At the PBEsol ΔSCF on r2SCAN+rVV10 geometries level, a surface O atom (bonded to H and Si, and to Hf of the adsorbate; donating an H bond to O; 0.4 Å below the adsorbate-free surface's top heavy atom; one of 2 alike) beside intact adsorbed HfI4 on amorphous SiO₂ bearing 4.1 OH groups per square nanometer (adsorbed at an areal density of 0.69/nm²) (remark: its lab check passed, but had no case like this; one small patch, and a learned potential made the glass; the surface is metastable, as it has a lower form) shows a core-level O 1s binding energy (from the vacuum level of the adsorbate-free surface, calibrated to one measured line) of 538.47 eV and a core-level O 1s binding-energy shift (relative to the substrate's own line) of 0.31 eV. At the HSE06 ΔSCF on r2SCAN+rVV10 geometries level, a surface O atom (bonded to 4 Hf; 2.8 Å below the adsorbate-free surface's top heavy atom) beside reacted acetic acid (split into C2H3O (on Hf and O) and OH (on Hf)) on bare monoclinic HfO2(001) (coverage 0.95 per nm²) (remark: its lab check passed, but had no case like this; the surface is metastable, as it has a lower form; other products may be lower) shows a core-level O 1s binding energy (from the vacuum level of the adsorbate-free surface, calibrated to one measured line) of 536.32 eV and a core-level O 1s binding-energy shift (relative to the substrate's own line) of 0.27 eV. At the PBEsol ΔSCF on r2SCAN+rVV10 geometries level, a surface O atom (bonded to H and 2 Al, and to Al of the adsorbate; donating 2 H bonds to O; 0.1 Å above the adsorbate-free surface's top heavy atom) beside intact adsorbed AlHMe2 on hydroxyl-terminated α-Al₂O₃(0001) at a bridging OH coverage of 15.3 nm⁻² (adsorbed at an areal density of 0.73/nm²) (remark: its lab check passed, but had no case like this) shows a core-level O 1s binding energy (from the vacuum level of the adsorbate-free surface, calibrated to one measured line) of 536.43 eV and a core-level O 1s binding-energy shift (relative to the substrate's own line) of 2.09 eV.